According to PBE0-D3(BJ), the gas-phase reaction Si(NHEt)(OMe)3 → Si(OMe)3 + NHEt has a Si-N distance to the leaving ligand in the reactant of 1.695 Å, a total Wiberg-Mayer bond order to the leaving ligand of 0.86, a relaxed force constant of the bond that breaks of 455 N/m, a Bader charge on the leaving ligand in the reactant of -0.77 e and an electronic dissociation energy to unrelaxed fragments of 463 kJ/mol.

According to PBE0-D3(BJ), the gas-phase reaction Si(NSi2H6)(OMe)3 → Si(OMe)3 + NSi2H6 (NSi2H6: disilylamido) has a Si-N distance to the leaving ligand in the reactant of 1.712 Å, a total Wiberg-Mayer bond order to the leaving ligand of 0.80, a relaxed force constant of the bond that breaks of 412 N/m, a Bader charge on the leaving ligand in the reactant of -0.78 e and an electronic dissociation energy to unrelaxed fragments of 524 kJ/mol.

At the PBE0-D3(BJ) level, the gas-phase reaction Si(NH2)2(NMe2)2 → Si(NH2)2(NMe2) + NMe2 shows a Si-N distance to the leaving ligand in the reactant of 1.721 Å, a total Wiberg-Mayer bond order to the leaving ligand of 0.81, a relaxed force constant of the bond that breaks of 408 N/m, a Bader charge on the leaving ligand in the reactant of -0.79 e and an electronic dissociation energy to unrelaxed fragments of 413 kJ/mol.

According to PBE0-D3(BJ), the gas-phase reaction SiH2(py) → SiH2 + pyridine (py: pyridine) has a Si-N distance to the leaving ligand in the reactant of 1.931 Å, a total Wiberg-Mayer bond order to the leaving ligand of 0.65, a relaxed force constant of the bond that breaks of 137 N/m, a Bader charge on the leaving ligand in the reactant of -0.09 e and an electronic dissociation energy to unrelaxed fragments of 161 kJ/mol.

At the PBE0-D3(BJ) level, the gas-phase reaction SiF4(py) → SiF4 + pyridine (py: pyridine) shows a Si-N distance to the leaving ligand in the reactant of 2.096 Å, a total Wiberg-Mayer bond order to the leaving ligand of 0.37, a relaxed force constant of the bond that breaks of 59 N/m, a Bader charge on the leaving ligand in the reactant of 0.09 e and an electronic dissociation energy to unrelaxed fragments of 145 kJ/mol.

According to PBE0-D3(BJ), the gas-phase reaction SiF3(NC4H8) → SiF3 + NC4H8 (NC4H8: pyrrolidino) has a Si-N distance to the leaving ligand in the reactant of 1.667 Å, a total Wiberg-Mayer bond order to the leaving ligand of 0.90, a relaxed force constant of the bond that breaks of 532 N/m, a Bader charge on the leaving ligand in the reactant of -0.74 e and an electronic dissociation energy to unrelaxed fragments of 447 kJ/mol.